Calculated properties

rev-vdW-DF2//r²SCAN+rVV10 run on amorphous HfO2 with 6.7 OH per nm², carrying the product of O-H* + RuO4 → O-RuO3(OH)*, reaction RuO3(OH)* + H2 → RuHO2(OH)2*, 1.19 nm² cell (remark: not checked against measurements; one patch of a glass that a learned potential made; other bonds change too) finished: energy of the adsorbed products relative to the separated reactants = -0.21 eV
ωB97M-V/SMD//B3LYP-D4 with 12 explicit outer waters run on [TaCl(OH)4(H2O)] in aqueous solution, octahedral, singlet finished: total IAO charge on the outer water molecules = 0.23 e
r²SCAN+rVV10 run on 1,2,4-triazole adsorbed on Co(0001), with a full layer of H in fcc hollows, coverage 1.19 per nm², intact finished: closest nonbonded contact between adsorbate N and surface Co = 3.60 Å, largest-magnitude change in N-H bond length on adsorption (signed) = 0.002 Å, largest change in N–N bond distance upon adsorption = -0.001 Å, largest-magnitude change in C-N bond length on adsorption (signed) = 0.001 Å
PBEsol + Boltzmann transport with a constant mean free path run on Ca3Ag2Al7 [R-3m], r2SCAN structure (remark: not checked against measurements) finished: transverse ordinary magnetoresistance Δρ/ρ_0 (three-axis mean, B × mean free path = 100 T·nm) = 3.3 %, transverse ordinary magnetoresistance Δρ/ρ_0 (three-axis mean, B × mean free path = 1000 T·nm) = 63 %, orbital LMR at B × MFP = 100 T nm (mean of three axes) = 1.3 %, orbital LMR at B × MFP = 1000 T nm (mean of three axes) = 21 %
r2SCAN run on elemental silicon-I, nitrogen–oxygen defect pair (N_Si–O_i), charge +1 (remark: such values missed their lab check; one k-point can split like atoms by about 0.3 eV; the frozen core may make Si's shifts 10 to 20% too large) finished: initial-state Si 2p BE shift vs. pristine bulk (one atom, 1.2 Å from defect center) = 1.68 eV, initial-state Si 2p BE shift vs. the perfect crystal (avg. of 2 atoms, 2.4 Å from defect center) = 1.54 eV, initial-state Si 2p BE shift vs. pristine bulk (one atom, 2.9 Å from defect center) = 0.66 eV, initial-state Si 2p BE shift vs. pristine bulk (one atom, 3.1 Å from defect center) = 1.35 eV, initial-state Si 2p BE shift vs. the perfect crystal (avg. of 2 atoms, 3.2 Å from defect center) = 0.28 eV, initial-state Si 2p BE shift vs. the perfect crystal (avg. of 2 atoms, 3.4 Å from defect center) = 0.44 eV
rev-vdW-DF2 run on Al2O3(0001) (α phase, clean surface), ordered monolayer of the carboxylic acid C19H38O2 (R-COOH → RCOO* + H*, R = octadecyl, H* on a surface anion) (remark: not checked against measurements; a small difference, which magnifies errors) finished: energy change per molecule added on taking the packing density from 3.41 to 5.11 per nm² (negative if energy is released) = -3.0 eV
scalar-relativistic ωB97M-V run on two-atom system of uncharged Co and Sb in free space, lowest electronic state found, classical scattering by the repulsive part of the potential, by centre-of-mass energy (remark: not checked against measurements) finished: momentum transfer cross-section σ_mt at a collision energy of 100 eV = 4.39 Å², momentum transfer cross-section σ_mt at a collision energy of 300 eV = 2.79 Å², momentum transfer cross-section σ_mt at a collision energy of 1000 eV = 1.49 Å², momentum transfer cross-section σ_mt at a collision energy of 3000 eV = 0.795 Å²
r2SCAN run on 2H-tungsten(IV) sulfide, hydrogen at an interstitial site, 2H polytype, at the measured lattice, charge -1 finished: net Bader charge of one sulfur atom located 1.5 Å from the centre of the defect = -0.50 e, average Bader charge of 2 S atoms 2.4 Å from the defect center = -0.68 e, average Bader charge of 2 S atoms 2.6 Å from the defect center = -0.68 e, net Bader charge of one sulfur atom located 3.0 Å from the centre of the defect = -0.68 e, average Bader charge of 2 W atoms 3.1 Å from the defect center = 1.31 e, net Bader charge of one tungsten atom located 3.5 Å from the centre of the defect = 1.35 e
HSE06 run on cubic diindium trioxide, fluorine–fluorine defect pair (F_i–F_i), charge -1, spin 1/2, about C1 symmetry, nucleus: In with 6 O at 2.07 to 2.21 Å, 2.13 Å from the atom with the most spin finished: NQCC of ¹¹⁵In = 179 MHz, EFG asymmetry (V_xx − V_yy)/V_zz = 0.58, Voronoi spin population of the atom = -0.005 electrons, PAW-sphere s spin population of the atom = -0.004 electrons, spin-up minus spin-down p occupation in the atom's PAW sphere = -0.006 electrons
ωB97M-V//ωB97X-D3(BJ) run on gaseous Ir(allyl)(CO)3, name: (allyl)tricarbonyliridium finished: proportion of C 2p character in the extra electron's orbital at the rearranged anion geometry = 63 %, proportion of O 2p character in the extra electron's orbital at the rearranged anion geometry = 23 %, fraction of the rearranged anion's excess-electron orbital lying outside the occupied free-atom shells = 10 %, r.m.s. radius of the captured electron's orbital in the anion after structural rearrangement = 2.4 Å
B2GP-PLYP-D3(BJ)//ωB97X-D3(BJ) run on I-atom loss on electron ionization of gaseous SeHI (products: SeH⁺ + I + 2 e⁻) (remark: not checked against measurements) finished: thermochemical threshold at 0 K = 11.39 eV
ωB97X-D3(BJ) run on the gas-phase silylation VOCl3 + SiH4 → VO(SiH3)Cl2 + HCl finished: V–Cl interatomic distance for the bond that reacts in the first reactant = 2.12 Å, BO_Mayer(V–Cl) of the reacting bond in reactant 1 = 1.12, atomic charge of V in the first reactant from Hirshfeld population analysis = 0.45 e, R_H–Si (reacting bond in reactant 2) = 1.48 Å, H–Si Mayer bond order in the second reactant (reacting bond) = 0.96
rev-vdW-DF2 run on oxygen interstitial in the subsurface region of NiSi2(111) (Si-terminated), the most weakly bound atom of an adsorbed layer of 5.9 O atoms/nm² (3 per cell), with the others left on the surface, most stable site 2.58 to 5.16 Å deep (remark: this method missed its lab check on pure metals; the layer reconstructs the surface, and other reconstructions may be lower; reference state: metastable, as a structure with a displaced host atom lies lower) finished: E − E(O on surface) = 1.62 eV
rev-vdW-DF2//r²SCAN+rVV10 run on bare Ru(0001), tetrakis(dimethylamido)hafnium adsorbed on a full inhibitor layer of methoxytrimethylsilane (bound by SiMe3(OMe) → SiC4H11O* + ½ H2; 2.5 per nm²), 1.57 nm² cell (remark: not checked against measurements) finished: adsorption energy for molecular (undissociated) adsorption, negative if favourable = -0.60 eV
HSE06 run on a Si vacancy near the interface of pseudomorphic Si0.75Ge0.25 on Si(001), 4.8 Å into the Si0.75Ge0.25 from interface 1, at a site bonded to 4 Si (remark: one site in one model; a nearby site is lower; a lower state of another sort isn't counted; includes a wider rearrangement of the stack; this method missed its lab check) finished: effective correlation energy U_eff at charge state -1 = 0.13 eV
r²SCAN+rVV10//rev-vdW-DF2 run on reaction Ni(CH2CHCH2)Cp(g) + AlI3(g) → NiAl(s) + 8/5 CpH(g) + 13/10 I2(g) + 2/5 HI(g) (remark: this method missed its lab check, putting depositions too far uphill) finished: reaction energy (electronic) = 1.54 eV, reaction free energy at 200 °C with each gas at 1 bar = 0.72 eV, reaction free energy at 300 °C with each gas at 1 bar = 0.57 eV, reaction free energy at 400 °C with each gas at 1 bar = 0.42 eV
r2SCAN run on amorphous oxide with a metal composition of In:Ga:Zn = 5:1:3, O atom (bonded to 1 In and 2 Ga; 2.63 Å from the defect) at interstitial H (charge -1; as H on metal; nearest metals Zn at 1.7 Å, Ga at 1.7 Å, Zn at 2.8 Å, Zn at 2.9 Å and Ga at 3.1 Å) (remark: such values missed their lab check; a learned potential made the glass; usually not the lowest form at this charge; includes a lasting rearrangement of the glass) finished: electric quadrupole coupling constant C_Q of the O-17 nucleus = 4.75 MHz, electric-field-gradient (EFG) asymmetry η = 0.24
r²SCAN+rVV10 run on (101) surface of α-cristobalite SiO2 with a single-silanol density of 4.9 nm⁻², etch step (*O)3SiF + HF(g) + iPrOH(g) → (*O)2SiF2 + *OH + CH3(CH(CH3)(OH))(g) (HF breaking the Si-O back bond, with iPrOH as the proton's relay), 1.63 nm² cell finished: zero-point vibrational energy (ZPVE) correction to the barrier height from the adsorbed state = 0.03 eV, ΔZPE (separated reactants → TS) = 0.14 eV, zero-point energy correction to the co-adsorption energy of the two reactant molecules = 0.11 eV, ZPE contribution to the overall reaction energy (reactants and products both separated) = 0.09 eV
rev-vdW-DF2//r²SCAN+rVV10 run on F adsorbed on clean InP(110), coverage 4.1 nm⁻², removal of one surface atom as In(g), 1.47 nm² cell (remark: not checked against measurements; a rebuilt layer, which a real surface needn't reach; an upper bound) finished: E_rem, lowest value among the sites found, any ligands sourced from the surface = 4.47 eV
r²SCAN+rVV10 run on SiH(NMe2)3 adsorbed on Ge(100)-(2×1), with one Cl on each dimer atom, coverage 0.78 per nm², intact (remark: the gap nearly closes, so it's sensitive to the cell and method) finished: total Bader charge summed over the adsorbate atoms, net of nuclear charge = 0.07 e, VL shift upon adsorption = -0.13 eV
PBE0-D3(BJ)//ωB97X-D3(BJ) run on gaseous As(O)H, name: hydridooxoarsenic (remark: not checked against measurements) finished: vertical ionisation energy (VIE) = 9.97 eV, IP_ad (cation rearranges during geometry optimization) = 8.11 eV, vertical electron affinity = 1.29 eV, electron affinity E(optimized neutral) − E(optimized anion) = 1.44 eV, vertical photodetachment energy of the anion = 1.51 eV
harmonic transition-state theory on r²SCAN+rVV10//rev-vdW-DF2 run on the reaction H2* → 2 H* on Ir(111) precovered with 16.5 Si per nm², 1.03 nm² cell (remark: the same calculation in rev-vdW-DF2 missed its lab check on clean surfaces' barriers; the surface itself rearranges; the layer has a lower arrangement that the search missed; the layer is metastable) finished: log10 of the forward rate coefficient in s⁻¹ at 200 °C = 3.5, log10 of the forward rate coefficient in s⁻¹ at 300 °C = 4.5, log10 of the forward rate coefficient in s⁻¹ at 400 °C = 5.3
DD-PBE0 on HSE06 geometries run on rutile germanium(IV) oxide [No. 136], aluminum on the germanium site, charge 0, spin 1/2, about Cs symmetry, nucleus: Ge with 6 O at 1.83 to 1.98 Å, 1.98 Å from the atom with the most spin (remark: the isotropic part lacks core polarization) finished: isotropic ⁷³Ge hyperfine constant = 6.56 MHz, anisotropic ⁷³Ge hyperfine coupling constant b (A∥ = a + 2b) = 0.26 MHz
B3LYP-D4/C-PCM run on aqueous Si(OH)3-OSn(OH)3, before any attack on the bond shown by the dash finished: r(Si–O_leaving) = 1.633 Å
ωB97M-V//ωB97X-D3(BJ) run on unimolecular decomposition OCH2CF3⁻ → O⁻ + CF3CH2 in vacuum, parent molecule: 2,2,2-trifluoroethoxyl radical (remark: not checked against measurements) finished: dissociation energy at 0 K = 4.94 eV
transition-state theory on HSE06-D3(BJ)//r²SCAN+rVV10 run on OH-terminated amorphous TiO2 (4.1 OH nm⁻²), reaction O-H* + MoCl5 → O-MoCl4* + HCl at a full inhibitor layer of butylphosphonic acid (bound by BuPO3H2 + OH* → PC4H10O3* + H2O; 3.4 per nm²), 1.46 nm² cell, gas at 10 Pa (remark: not checked against measurements; from a constrained structure, not a true saddle; one patch of a glass that a learned potential made; with estimated vibrations) finished: log10 of the rate constant from the adsorbed state in s⁻¹ at 400 °C = -9.0
HSE06 (relaxed in HSE06) run on chlorine-on-oxygen substitutional defect in InGaZnO4 (amorphous, low density, 4.75 g/cm³), mean over sites (remark: a learned potential made the glass; not checked against measurements; some of its traps are shallow in r2SCAN, and may ionise in a larger cell) finished: E_c − ε(-1/+1) = -0.01 eV
r2SCAN run on amorphous oxide with a metal composition of In:Ga:Zn = 3:1:2, In atom (bonded to 6 O; 3.46 Å from the defect) at interstitial H (charge -1; as H on metal; nearest metals Zn at 1.8 Å, In at 1.9 Å, Zn at 2.5 Å, In at 2.7 Å and Ga at 3.3 Å) (remark: not checked against measurements; a learned potential made the glass; usually not the lowest form at this charge; includes a lasting rearrangement of the glass; without the cell's charged background, about 0.2 eV higher per unit of positive charge; with the core hole its sign may differ) finished: initial-state chemical shift of the In 1s binding energy from its mean in the defect-free film = 0.22 eV, initial-state In 1s core-level shift (CLS) from the same atom's binding energy in the pristine structure = 0.01 eV
LAK + defect scattering theory run on CoSi2 [Fm-3m], Hf on Si's site (remark: not checked against measurements) finished: specific residual resistivity (dilute limit) = 12.8 μΩ cm per at.%
r²SCAN+rVV10 run on adsorbed CH2F2 on the distorted bare c-TaN(100) surface, coverage 0.65 per nm², intact (remark: the thin slab distorts; the surface is metastable, as it has a lower form) finished: total Bader charge summed over the adsorbate atoms, net of nuclear charge = -0.05 e, change in surface work function due to the adsorbate = -0.50 eV
detailed balance with unit sticking on RPBE//rev-vdW-DF2 run on BH3_ads on molybdenum (321) (remark: the same calculation in rev-vdW-DF2 missed its lab check on binding energies) finished: log10 of the rate constant for desorption in s⁻¹ at 200 °C = -7.9, log10 of the rate constant for desorption in s⁻¹ at 300 °C = -3.7, log10 of the rate constant for desorption in s⁻¹ at 400 °C = -0.7
r²SCAN-D4//ωB97X-D3(BJ) run on H-atom loss on electron ionization of gaseous VH2 (products: VH⁺ + H + 2 e⁻) (remark: not checked against measurements) finished: thermochemical threshold at 0 K = 9.65 eV